Computed values

HSE06 ΔSCF on r2SCAN+rVV10 geometries gives a C atom (bonded to 3 H and N; one of 8 alike) of intact adsorbed Zr(NMe2)4 on 4H-SiC(0001), with one OH on each top Si atom (coverage 1.02 per nm²) (remark: not checked against measurements; an idealized termination; at best metastable, as a reacted form is lower) a carbon 1s core-level binding-energy shift relative to gas-phase TDMAZ C bonded to 3 H and N, averaged over 8 atoms of -0.61 eV.
r2SCAN+rVV10 gives the band of the S-H stretch of weakly hydrogen-bonded SH2 bonded to Zn (the 2nd highest in wavenumber of 4 such; one mode per cell) on zinc-blende ZnS(110) slab bearing two intact H2S, one SH and one H for every three surface Zn atoms (slab model with a cell area of 1.2 nm²) a harmonic vibrational frequency of 2404 cm^-1 and a ν̃_harm with H replaced by ²H of 1727 cm^-1.
ωB97M-V without VV10//ωB97X-D3(BJ) predicts that gaseous S(NEt2)2 (name: bis(diethylamido)sulfur) has a total dipole moment of 1.75 D.
hybrid DFT (HSE06) predicts that Fe substituting for Si in zinc-blende Si0.5Ge0.5 (an ordered alloy, charge 0, spin 2, about C3v symmetry, nucleus: Fe with 4 Ge at 2.42 to 2.47 Å, part of the defect and with the most spin) has a spin density integrated over the atom's Voronoi cell of 3.735 electrons, a s-projected spin magnetization within the atom's PAW sphere of 0.030 electrons, a l = 1 component of the spin population in the atom's PAW sphere of 0.093 electrons and a d-projected spin magnetization within the atom's PAW sphere of 3.351 electrons.
PBEsol + Landauer transport predicts that Mn at the Σ9 (221)[1-10] symmetric tilt grain boundary in bcc Mo (substituting for Mo, 3.36 solute atoms per nm²) (remark: the same calculation in r2SCAN missed its lab check on pure metals' clean boundaries; the functionals differ widely on the added resistance; what a magnetic solute adds depends strongly on the functional; the functionals differ on the solute's moment; may not be converged; its magnetic state is unsure) has a RA of the spin-up channel alone of 1.51 fΩ m² and a RA_↓ of 1.51 fΩ m².
RPBE on r2SCAN geometries predicts that the recoil ejection of Ta from the surface of bare Ta(100) surface (topmost Ta atom kicked along the outward surface normal, bonded by 9 Ta-Ta bonds, 0.87 nm² supercell, T = 0 K) (remark: the same calculation in r2SCAN missed its lab check on differences between elements' cohesive energies) has an energy to remove a neutral Ta atom to infinity without relaxation of 8.28 eV.
HSE06 on r2SCAN geometries predicts that an In atom (bonded to 5 O at 2.03 to 2.29 Å) in amorphous In-Ga oxide (In:Ga = 1:1) (defect-free, quenched sample 5) (remark: such values missed their lab check, which had only other elements; a learned potential made the glass) has an indium-115 quadrupolar coupling C_Q of 218 MHz.
r2SCAN on HSE06 geometries predicts that Mg on Al's site next to interstitial H in theta-Al2O3 (C2/m) (charge +1, spin 1/2, on the Al site with 6 O at a mean 1.93 Å, about C1 symmetry, nucleus: Al with 6 O at 1.87 to 1.98 Å, 1.98 Å from the atom with the most spin) (remark: HSE06, which gave the structure, may spread the hole too far) has an aluminum-27 nuclear quadrupole coupling eQV_zz/h of 3.92 MHz and a spin density integrated over the atom's Voronoi cell of -0.006 electrons.
hybrid DFT (HSE06) gives a missing Ge atom close to the Al2O3/Ge(001) heterointerface (site coordinated to 4 Ge in the Ge layer, 3.3 Å below its upper (001) interface with Al2O3 (interface 1)) (remark: one site in one model; the defect moves or rebonds away from this site; its rebonding leaves an atom further out short of a bond; not converged with the cell's size; a charge may be bound only by the small cell; this method missed its lab check) an effective correlation energy U_eff at charge state -2 of 0.24 eV.
PBEsol ΔSCF on r2SCAN+rVV10 geometries gives a surface O atom (bonded to Zn, and to Hf of the adsorbate; accepting an H bond from O; 0.6 Å above the adsorbate-free surface's top heavy atom) beside intact adsorbed HfCl4 on hydroxyl-terminated wurtzite ZnO(0001) with bridging OH at a surface density of 5.6 nm⁻² (at a coverage of 0.92/nm²) (remark: its lab check passed, but had no case like this; the slab has an unscreened polarization field; the slab's own field lowers the top's lines by roughly 0.2 eV against the substrate's; a bond of the surface opens) a binding energy Eb of the oxygen 1s level with respect to the vacuum level of the surface without adsorbates (calibrated to one measured line) of 533.52 eV and an O 1s binding energy shift relative to the substrate peak of -0.01 eV.
RPBE//r2SCAN+rVV10 gives the removal of one surface atom as NH3(g) on initially bare cubic TaN(100), after adsorbing 7.8 H per nm² (0.77 nm² cell) (remark: not checked against measurements; a rebuilt layer, which a real surface needn't reach; an upper bound; r2SCAN+rVV10's magnetism here may be an artefact; the starting surface has a lower form) an E_rem, lowest value among the sites found, any ligands sourced from the surface of 2.10 eV.
HSE06 (relaxed in HSE06) gives self-trapped holes (a peroxide at charge +2) in amorphous Ga-Zn oxide (Ga:Zn = 5:1) (VBM-site average) (remark: a learned potential made the glass; not checked against measurements, and a related check on crystals missed) an effective U of the defect of -0.59 eV.
transition-state theory with Eckart tunneling on ωB97M-V//ωB97X-D3(BJ) gives the gas-phase protolysis SiH2INH2 + NH3 → SiH2(NH2)2 + HI (remark: this method missed its lab check on rates; a lower saddle may exist) a log₁₀ of the rate coefficient in cm³ molecule⁻¹ s⁻¹ at 100 °C in the high-pressure limit of -19.2, a log₁₀ of the rate coefficient in cm³ molecule⁻¹ s⁻¹ at 200 °C in the high-pressure limit of -18.1, a log₁₀ of the rate coefficient in cm³ molecule⁻¹ s⁻¹ at 300 °C in the high-pressure limit of -17.3 and a log₁₀ of the rate coefficient in cm³ molecule⁻¹ s⁻¹ at 400 °C in the high-pressure limit of -16.7.
DFT (r2SCAN) gives an O atom (neighbours Zn at 1.94 Å (which has 3 O), Ga at 1.97 Å (5 O), Zn at 2.10 Å (5 O), In at 2.20 Å (6 O); 3.04 Å from the defect) at an O vacancy with one H 3.5 Å away (charge 0; as H on metal; the missing O was bonded to 1 In, 1 Ga and 2 Zn; the metals nearest to the vacant site are Zn at 1.6 Å, Ga at 2.1 Å, Zn at 2.2 Å, Zn at 2.2 Å and Zn at 3.6 Å) in InGaZnO4 in the amorphous phase (remark: a learned potential made the glass; this form is never the stable one in HSE06) a s-projected atomic spin population (PAW sphere) of 0.002 electrons and a p contribution to the atom's net spin in its projector augmented-wave (PAW) sphere of 0.034 electrons.
r2SCAN on HSE06 geometries predicts that a complex of F substituting for O and N substituting for O in o-HfO2 (Pca2_1) (charge +1, spin 1/2, on the O site with 3 Hf at a mean 2.10 Å and the O site with 3 Hf at a mean 2.10 Å, about C1 symmetry, nucleus: Hf with 6 O at 2.03 to 2.28 Å and 1 N at 2.20 Å, 2.2 Å from the atom with the most spin) (remark: the electron may be partly the host's own; the isotropic part lacks core polarization) has an isotropic hyperfine coupling constant of ¹⁷⁷Hf of -22.6 MHz and a ¹⁷⁷Hf dipolar HFC A_dip (A∥ = A_iso + 2A_dip) of -0.47 MHz.
DFT (r2SCAN) predicts that Re substituting for B in monoclinic Al7BN8 (Cm) (ordered alloy) has a distance between Re and its nearest neighbor N in the +1 charge state of 1.93 angstrom, a Re dopant offset from the lattice site at q = +1 of 0.36 angstrom, a distance between Re and its nearest neighbor N in the 0 charge state of 2.03 angstrom, a Re dopant offset from the lattice site at q = 0 of 0.44 angstrom, a distance between Re and its nearest neighbor N in the -2 charge state of 2.21 angstrom and a Re dopant offset from the lattice site at q = -2 of 0.53 angstrom.
a mean-field microkinetic model on optB88-vdW//rev-vdW-DF2 (worse than guessing on published processes) predicts that the (EtCp)Rh(COD)/NH3 thermal ALD process for Rh on Rh(211) (doses: 10 Pa for 2 s then 100 Pa for 10 s, with 5 s purges, cod: 1,5-cyclooctadiene) (remark: this model missed its lab check; every site acts as a step edge in the model; the precursor already loosens a ligand as it lands; the model has no sink for the precursor's carbon, so any that stays limits growth; near this end, the cycles swing, perhaps falsely, and their mean is taken) has a lower bound of the atomic layer deposition temperature window, scanned over 50–400 °C of 350 °C.
r2SCAN on r2SCAN+rVV10 geometries predicts that a C atom (in C5H4; bonded to 2 C, and to 2 W of the surface) of the adsorbed product of the step C5H5* → C5H4* + H* (earlier: Cp is adsorbed alone) on pristine W(110) (at a coverage of 0.88/nm²) (remark: the product may have lower forms) has a net Bader charge of the carbon atom in the ground state of -0.34 e, a final-state Bader charge of C, including the core-hole charge of -1.18 e and a Bader electron gain ΔN of the adsorbate in response to core ionization (overestimates the transferred charge) of 0.86.
a mean-field microkinetic model on optB88-vdW//rev-vdW-DF2 (worse than guessing on published processes) predicts that three-step thermal ALD of Mo5Si3 with MoCl5, SiCl4 and H2 pulses, in that order, on Si-terminated Mo5Si3(110) (doses: 10 Pa for 2 s then 100 Pa for 10 s then 100 Pa for 10 s, with 5 s purges) (remark: this model missed its lab check; saturation is unsure, as dense layers rebuild the surface; no growth of Mo5Si3, with solid MoCl2 favoured; that may be false, as this functional puts deposition too far uphill) has a net Mo atom uptake per ALD cycle at 100 °C of 0.00 atoms/nm², a net Si atom uptake per ALD cycle at 100 °C of 0.00 atoms/nm², a net Mo atom uptake per ALD cycle at 200 °C of 0.00 atoms/nm² and a net Si atom uptake per ALD cycle at 200 °C of 0.00 atoms/nm².
DFT (r2SCAN) predicts that cubic Ni (Fm-3m) (tensile axis ∥ [111], all other σij = 0) has a true tensile stress at 1% strain of 3.55 GPa, a true tensile stress at 2.5% strain of 8.46 GPa, a true tensile stress at 5% strain of 15.6 GPa, a true tensile stress at 7.5% strain of 21.6 GPa, a true tensile stress at 10% strain of 26.3 GPa and a true tensile stress at 12.5% strain of 30.0 GPa.
DFT (r2SCAN) predicts that La solute in cubic NiAl (Pm-3m) (chemical potentials bounded by the elemental phases or spontaneous vacancy formation, competing compounds not considered) (remark: this method missed its lab check; this route is in doubt) has a Q (V_Al mechanism, equilibrium, Ni-rich, from the most stable site) of 2.24 eV and an equilibrium activation energy Q for diffusion via Al vacancies in the Al-rich limit, measured from its lowest-energy site of 3.29 eV.
rev-vdW-DF2 predicts that the reaction SiHF2* → SiF2* + H* on Ir(100) (remark: this method missed its lab check; the saddle is mainly another motion than the bond's breaking) has a forward barrier Ea,fwd, referenced to the adsorbed reactant of 0.01 eV.
DFT (r2SCAN) predicts that an O atom (neighbours Ga at 1.88 Å (which has 5 O), In at 2.14 Å (6 O), In at 2.33 Å (6 O), In at 2.44 Å (4 O); 3.51 Å from the defect) at an O vacancy with one H 2.4 Å away (charge 0; as H on metal; the missing O was bonded to 1 In and 2 Ga; the metals nearest to the vacant site are In at 1.8 Å, In at 2.4 Å, Ga at 2.6 Å, Zn at 3.0 Å and Ga at 3.5 Å) in amorphous In-Ga-Zn oxide (In:Ga:Zn = 2:1:1) (remark: a learned potential made the glass; this form is never the stable one in HSE06) has a s-projected atomic spin population (PAW sphere) of 0.004 electrons and a p contribution to the atom's net spin in its projector augmented-wave (PAW) sphere of 0.032 electrons.
r2SCAN ΔSCF on r2SCAN+rVV10 geometries gives a surface Y atom (bonded to 5 O, and to Cl of the adsorbate; 1.2 Å below the adsorbate-free surface's top heavy atom) beside reacted HfCl4 (split into Cl3Hf (on O and Y) and Cl (on Y)) on hydroxylated (111) surface of bixbyite-type Y2O3 with a bridging OH coverage of 3.1 nm⁻² (at a coverage of 0.52/nm²) (remark: its lab check passed, but had no case like this; its calibration, in a metal, may not carry over; other products may be lower; less sure for a transition metal in a compound) a binding energy Eb of the yttrium 3d5/2 level with respect to the vacuum level of the surface without adsorbates (calibrated to one measured line) of 160.06 eV.
DD-RSH-CAM gives Bi on In's site in InAl3P4 (P-43m) (an ordered alloy) (remark: spin-orbit coupling matters here, and is left out) a (+1/+2) charge transition level above the VBM of 0.86 eV, a (+1/+2) charge transition level below the CBM of 1.69 eV, a (0/+1) charge transition level above the VBM of 1.40 eV and a (0/+1) charge transition level below the CBM of 1.15 eV.
hybrid DFT (HSE06) gives zinc on the hafnium site near the interface of a-HfO2 on a-InGa3Zn2O8 (2.5 Å deep in the a-HfO2 layer measured from interface 2, bonded to 6 O) (remark: one site in one model) a net spin magnetic moment in charge state -2 of 0.00 μ_B, a closest-neighbor bond length of the Zn atom, to O, charge state -2 of 1.919 angstrom and a partial charge of the zinc atom from intrinsic atomic orbitals, charge state -2 of 1.51 e.
ωB97M-V without VV10//ωB97X-D3(BJ) predicts that gaseous Co(CO)(NO)(NMe3) (name: carbonyl(nitrosyl)(trimethylamine)cobalt) (remark: not checked against measurements; spin-contaminated) has an electronic contribution to the mean static polarizability of 16.2 Å^3.
PBEsol on r2SCAN geometries gives an extra Ag atom in amorphous W39Si23N38 (relaxed from the largest voids, mean over sites) (remark: the same calculation in r2SCAN missed its lab check; a learned potential made the glass; some hops end in hardly any well; single hops understate the barrier to diffusion) a lowest single-hop migration barrier of 1.85 eV.
r2SCAN+rVV10//rev-vdW-DF2 predicts that H loss from SiH3Cl* to give SiH2Cl* and H* on the Si-terminated (10-12) facet of TaSi2 already carrying 6.5 I adatoms per nm² (periodic surface cell of 1.53 square nanometres) (remark: the same calculation in rev-vdW-DF2 missed its lab check on clean surfaces' barriers; the surface itself rearranges; an adsorbed state may be short-lived; the barrier may be far too high, as the path may not begin at the reactant's lowest pose; the layer rearranges into a higher form than its reference, and a lower one may exist; the search may have missed a lower arrangement of the layer; getting through the layer probably has a higher barrier; the top lies below the separated reactants or products) has a forward barrier Ea,fwd, referenced to the adsorbed reactant of 0.89 eV and an ETS − E(separately adsorbed products) of -0.11 eV.
hybrid DFT (HSE06) gives a complex of C substituting for O and Ta substituting for Hf in ordered Hf0.5Zr0.5O2 (Pc) (polar orthorhombic phase, Hf and Zr in alternate (001) planes, charge 0, spin 1/2, on the O site with 2 Hf and 1 Zr at a mean 2.11 Å, about C1 symmetry, nucleus: Hf with 6 O at 2.05 to 2.25 Å and 1 C at 2.23 Å, 2.23 Å from the atom with the most spin) (remark: hardly checked against measurements for such a metal; this charge is never the stable one; the isotropic part lacks core polarization) a hafnium-177 hyperfine interaction tensor eigenvalue closest to zero of -10.3 MHz, a ¹⁷⁷Hf HFC principal value Aii (second largest in magnitude) of -11.8 MHz and a largest-magnitude principal value of the ¹⁷⁷Hf hyperfine tensor of -12.4 MHz.
r2SCAN on PBEsol geometries predicts that randomly placed Mg atoms on Al sites in CuAl2 (I4/mcm) (6.2 per 100 lattice sites, or 9% of the Al sites) has a N(EF) of 0.33 states/(eV atom).
LAK on r2SCAN geometries gives an O atom (bonded to 1 In, 2 Ga and 1 Zn; 3.54 Å from the defect) at interstitial H (charge -1; as H on metal; nearest metals Zn at 1.6 Å, Zn at 1.8 Å, Ga at 2.5 Å, Zn at 3.1 Å and In at 3.2 Å) in amorphous InGaZnO_x (In/Ga/Zn molar ratio 1/3/6) (remark: such values missed their lab check; a learned potential made the glass; usually not the lowest form at this charge) an electric quadrupole coupling constant C_Q of the O-17 nucleus of -1.38 MHz.